Calculated properties

r2SCAN gives cubic SnIn3 (Fm-3m, #225) an absorption of a small sphere in water (400 to 700 nm) of 3.2 μm²/μm³ and an absorption of a small sphere in water (700 to 1350 nm) of 1.3 μm²/μm³.

r2SCAN predicts that Sc6GeTe2Se3 (C2/m) has an absorption of a small sphere in water (400 to 700 nm) of 17 μm²/μm³ and an absorption of a small sphere in water (700 to 1350 nm) of 14 μm²/μm³.

r2SCAN predicts that L10 IrNb has an absorption of a small sphere in water (400 to 700 nm) of 7.8 μm²/μm³ and an absorption of a small sphere in water (700 to 1350 nm) of 6.7 μm²/μm³.

r2SCAN predicts that Sr3Pd2Al9 (Immm) has an absorption of a small sphere in water (400 to 700 nm) of 17 μm²/μm³ and an absorption of a small sphere in water (700 to 1350 nm) of 5.0 μm²/μm³.

r2SCAN gives monoclinic Ag9Zr (C2/m, #12) an absorption of a small sphere in water (400 to 700 nm) of 16 μm²/μm³ and an absorption of a small sphere in water (700 to 1350 nm) of 4.4 μm²/μm³.

r2SCAN gives orthorhombic Sc5AsSe4 (Immm, #71) an absorption of a small sphere in water (400 to 700 nm) of 20 μm²/μm³ and an absorption of a small sphere in water (700 to 1350 nm) of 22 μm²/μm³.

r2SCAN predicts that trigonal Zn2Au2LaBa (P-3m1, #164) has an absorption of a small sphere in water (400 to 700 nm) of 35 μm²/μm³ and an absorption of a small sphere in water (700 to 1350 nm) of 4.8 μm²/μm³.

r2SCAN gives monoclinic Mg7Ba3Ge4 (C2/m, #12) an absorption of a small sphere in water (400 to 700 nm) of 14 μm²/μm³ and an absorption of a small sphere in water (700 to 1350 nm) of 4.8 μm²/μm³.

r²SCAN+rVV10 gives orthorhombic HgCsPo (Immm, #71) an absorption of a small sphere in water (400 to 700 nm) of 10 μm²/μm³ and an absorption of a small sphere in water (700 to 1350 nm) of 3.2 μm²/μm³.

r2SCAN gives hexagonal Al3PtSr3Ge2 (P-62m, #189) an absorption of a small sphere in water (400 to 700 nm) of 16 μm²/μm³ and an absorption of a small sphere in water (700 to 1350 nm) of 4.0 μm²/μm³.

r2SCAN gives NiRuGa2 (Fm-3m) an absorption of a small sphere in water (400 to 700 nm) of 17 μm²/μm³ and an absorption of a small sphere in water (700 to 1350 nm) of 7.2 μm²/μm³.

r2SCAN predicts that Sc2Pt5Al (Pbam) has an absorption of a small sphere in water (400 to 700 nm) of 11 μm²/μm³ and an absorption of a small sphere in water (700 to 1350 nm) of 3.4 μm²/μm³.

r2SCAN predicts that orthorhombic In3PtY2 (Pmm2, #25) has an absorption of a small sphere in water (400 to 700 nm) of 17 μm²/μm³ and an absorption of a small sphere in water (700 to 1350 nm) of 5.6 μm²/μm³.

r²SCAN+rVV10 predicts that 1T-NbS2 (P-3m1) has an absorption of a small sphere in water (400 to 700 nm) of 22 μm²/μm³ and an absorption of a small sphere in water (700 to 1350 nm) of 7.7 μm²/μm³.

r2SCAN gives tetragonal Pt5Ca2Si2 (P4/mmm, #123) an absorption of a small sphere in water (400 to 700 nm) of 16 μm²/μm³ and an absorption of a small sphere in water (700 to 1350 nm) of 3.7 μm²/μm³.

r2SCAN gives tetragonal InAgAu2 (I-4m2, #119) an absorption of a small sphere in water (400 to 700 nm) of 18 μm²/μm³ and an absorption of a small sphere in water (700 to 1350 nm) of 2.0 μm²/μm³.

r2SCAN predicts that tetragonal Au3Pd (I4/mmm, #139) has an absorption of a small sphere in water (400 to 700 nm) of 22 μm²/μm³ and an absorption of a small sphere in water (700 to 1350 nm) of 5.6 μm²/μm³.

r2SCAN gives hexagonal ZnAgZr (P-6m2, #187) an absorption of a small sphere in water (400 to 700 nm) of 15 μm²/μm³ and an absorption of a small sphere in water (700 to 1350 nm) of 3.5 μm²/μm³.

r2SCAN predicts that tetragonal In6CuCa (P4/mmm, #123) has an absorption of a small sphere in water (400 to 700 nm) of 9.7 μm²/μm³ and an absorption of a small sphere in water (700 to 1350 nm) of 3.3 μm²/μm³.

r2SCAN gives rhombohedral Pd6La2GeB (R-3m, #166) an absorption of a small sphere in water (400 to 700 nm) of 19 μm²/μm³ and an absorption of a small sphere in water (700 to 1350 nm) of 7.0 μm²/μm³.

r2SCAN predicts that tetragonal SnAgSr2 (P4/mmm, #123) has an absorption of a small sphere in water (400 to 700 nm) of 29 μm²/μm³ and an absorption of a small sphere in water (700 to 1350 nm) of 6.6 μm²/μm³.

r²SCAN+rVV10 gives La2YScBi4 (P2/m) an absorption of a small sphere in water (400 to 700 nm) of 12 μm²/μm³ and an absorption of a small sphere in water (700 to 1350 nm) of 4.4 μm²/μm³.

r²SCAN+rVV10 gives BaSr3Pd (Cmmm) an absorption of a small sphere in water (400 to 700 nm) of 51 μm²/μm³ and an absorption of a small sphere in water (700 to 1350 nm) of 8.0 μm²/μm³.

r2SCAN gives YCo2SiC (Cmcm) an absorption of a small sphere in water (400 to 700 nm) of 13 μm²/μm³ and an absorption of a small sphere in water (700 to 1350 nm) of 4.2 μm²/μm³.

r2SCAN gives orthorhombic Co2CaSi3 (Cmcm, #63) an absorption of a small sphere in water (400 to 700 nm) of 16 μm²/μm³ and an absorption of a small sphere in water (700 to 1350 nm) of 6.0 μm²/μm³.

r2SCAN predicts that LaMgZr2 (P4mm) has an absorption of a small sphere in water (400 to 700 nm) of 16 μm²/μm³ and an absorption of a small sphere in water (700 to 1350 nm) of 3.8 μm²/μm³.

r2SCAN predicts that Sc4TiCu5 (P4/mmm) has an absorption of a small sphere in water (400 to 700 nm) of 25 μm²/μm³ and an absorption of a small sphere in water (700 to 1350 nm) of 8.9 μm²/μm³.

r2SCAN gives tetragonal AgPtSr2 (P4/mmm, #123) an absorption of a small sphere in water (400 to 700 nm) of 26 μm²/μm³ and an absorption of a small sphere in water (700 to 1350 nm) of 10 μm²/μm³.

r2SCAN predicts that ScNi2Al (P63/mmc) has an absorption of a small sphere in water (400 to 700 nm) of 16 μm²/μm³ and an absorption of a small sphere in water (700 to 1350 nm) of 6.4 μm²/μm³.

r2SCAN gives tetragonal Sn2Cu2Pr (P4/nmm, #129) an absorption of a small sphere in water (400 to 700 nm) of 15 μm²/μm³ and an absorption of a small sphere in water (700 to 1350 nm) of 6.7 μm²/μm³.

r2SCAN gives tetragonal Ga3Pt4ScBa2 (P-4m2, #115) an absorption of a small sphere in water (400 to 700 nm) of 23 μm²/μm³ and an absorption of a small sphere in water (700 to 1350 nm) of 6.8 μm²/μm³.

r2SCAN predicts that trigonal Cu2PtHf3 (P-3m1, #164) has an absorption of a small sphere in water (400 to 700 nm) of 24 μm²/μm³ and an absorption of a small sphere in water (700 to 1350 nm) of 5.1 μm²/μm³.